Computed values

crystal	space group	functional	formation enthalpy [eV/atom]
GdGeKS₄	No. 4	PBE+U	-1.53
BiCaFZn	No. 129	PET-MAD-S 1.6 (machine-learned potential)	-1.77